formula & system & theory & remark & C_Q(⁷¹Ga) [MHz] \\
\hline
amorphous In-Ga-Zn oxide (In:Ga:Zn = 1:4:1) & Ga atom (bonded to 5 O; 2.41 Å from the defect) at interstitial H (charge -1; as a hydroxyl; nearest metals Ga at 2.4 Å, Ga at 2.6 Å, Zn at 2.7 Å, Ga at 2.8 Å and In at 3.0 Å) & LAK on r2SCAN geometries & such values missed their lab check; a learned potential made the glass; it may ionize in a larger cell; metals trap two of the electrons, and in HSE06 such forms are almost never as stable as charge +1 & -13.3 \\
amorphous In-Ga oxide (In:Ga = 1:5) & Ga atom (bonded to 4 O at 1.80 to 1.88 Å) (the higher in coupling of 2 such), defect-free, quenched sample 3 & LAK on r2SCAN geometries & such values missed their lab check; a learned potential made the glass & 17.6 \\